At the scalar-relativistic ωB97M-V level, the Ni + Ru system (two neutral atoms in free space) (collision treated classically, repulsive wall only, lowest state found, as a function of relative translational energy) (remark: not checked against measurements) shows a momentum-transfer cross section (at 100 eV) of 3.75 Å², a momentum-transfer cross section (at 300 eV) of 2.41 Å², a momentum-transfer cross section (at 1000 eV) of 1.38 Å² and a momentum-transfer cross section (at 3000 eV) of 0.752 Å².

According to r²SCAN+rVV10, the etch step (*Si)GeH2F → *SiH + GeHF(g) (GeHF leaving) on Si(111) with every top Si atom bearing a single H (cell area 1.15 nm²) (remark: other bonds change too) has a zero-point correction to the reaction energy (to the separated products) of -0.09 eV.

At the ωB97M-V//ωB97X-D3(BJ) level, the gas-phase dissociation B(OEt) → B + OEt (remark: not checked against measurements; a structure keeps a stray imaginary mode) shows a bond dissociation energy at 0 K of 6.29 eV.

According to r2SCAN, an O atom (bonded to 2 In and 1 Ga; 3.09 Å from the defect) at interstitial H (charge +1; as a hydroxyl; nearest metals Ga at 2.3 Å, In at 2.8 Å, In at 2.9 Å, In at 3.2 Å and In at 3.3 Å) in low-density non-crystalline InGaZnO4 (mass density 5.53 g/cm³) (remark: not checked against measurements; a learned potential made the glass; without the cell's charged background, about 0.2 eV higher per unit of positive charge; with the core hole its sign may differ) has an initial-state O 1s binding-energy shift (relative to its element's mean in the defect-free film) of -0.08 eV and an initial-state O 1s binding-energy shift (relative to the same atom without the defect) of 0.15 eV.

According to RPBE//rev-vdW-DF2, the dissociation of adsorbed NiI into adsorbed Ni and I on Ni(111) has an activation barrier from the adsorbed reactant of 0.16 eV.

At the binary-encounter-Bethe (BEB) theory on Hartree-Fock orbitals with an ωB97M-V threshold level, gaseous TiCl2(NH3) (name: amminedichlorotitanium) (remark: not checked against measurements; Hartree-Fock's electronic state may differ from DFT's) shows a total electron-impact ionization cross section at 8 eV of 0.0616 Å², a total electron-impact ionization cross section at 10 eV of 0.219 Å², a total electron-impact ionization cross section at 12 eV of 0.564 Å², a total electron-impact ionization cross section at 15 eV of 2.54 Å², a total electron-impact ionization cross section at 20 eV of 5.53 Å² and a total electron-impact ionization cross section at 30 eV of 9.45 Å².

According to HSE06, Zn-Hf co-doped wurtzite AlN with 4.17% Zn and 4.17% Hf on the cation sites (σ = 0, single SQS configuration, Al44Zn2Hf2N48) (remark: not checked against measurements) has a lattice constant a of 3.133 Å and a lattice constant c of 4.991 Å.

At the r2SCAN level, an In atom (bonded to 5 O; 3.38 Å from the defect) at interstitial H (charge -1; as a hydroxyl; nearest metals In at 2.4 Å, In at 2.6 Å, Zn at 2.6 Å, In at 2.6 Å and In at 3.3 Å) in amorphous In-Ga-Zn-O (In:Ga:Zn = 2:1:1) (remark: such values missed their lab check, which had only other elements; a learned potential made the glass; it may ionize in a larger cell; metals trap two of the electrons, and in HSE06 such forms are almost never as stable as charge +1) shows a quadrupole coupling C_Q of ¹¹⁵In of 198 MHz and a field-gradient asymmetry η of 0.13.